First-principles data

Within r2SCAN+rVV10, ordered Mg0.25Hg0.75Te (space group P-43m) (anion: Te) is found to have a ΔE_rxn for hydrolytic decomposition yielding H2Te of -0.59 eV per H₂O.